compound & space group & theory & result \\
\hline
NaLi2Rh3O6 & C2/m & DFT-r2SCAN & energy separation ΔE to the next valence band 0.06 eV \\
KSe2I4 & P1 & r2SCAN+rVV10 & average Bader volume per K atom 22.3 Å3; average Bader volume per Se atom 31.7 Å3; average Bader volume per I atom 47.8 Å3 \\